DFT results

crystal, space group, case, functional, remark, smallest-magnitude principal value of the ¹¹⁵In hyperfine tensor [MHz], A(¹¹⁵In) principal value (second largest in magnitude) [MHz], principal ¹¹⁵In hyperfine coupling constant of largest magnitude [MHz]
indium(III) phosphide (InP), -, "phosphorus self-interstitial, charge 0, spin 1/2, about Cs symmetry, nucleus: In with 4 P at 2.52 to 2.57 Å, 4.12 Å from the atom with the most spin", hybrid DFT (HSE06), the isotropic part lacks core polarization, -35.3, -37.7, -41.5
cubic indium sesquioxide, -, "defect pair of an indium vacancy and an oxygen vacancy, charge 0, spin 1/2, on the In site with 6 O at a mean 2.19 Å, about C1 symmetry, nucleus: In with 6 O at 2.13 to 2.25 Å, 2.25 Å from the atom with the most spin", hybrid DFT (HSE06), this charge is never the stable one; the isotropic part lacks core polarization, -62.1, -64.2, -70.4
InGaZnO4, P2/m, "vacancy of In, Ga and Zn ordered in rows, charge 0, spin 1/2, on the In site with 6 O at a mean 2.19 Å, about C1 symmetry, nucleus: In with 6 O at 2.08 to 2.41 Å, 2.41 Å from the atom with the most spin", hybrid DFT (HSE06), the state is in doubt; the isotropic part lacks core polarization, -21.6, -21.7, -23.3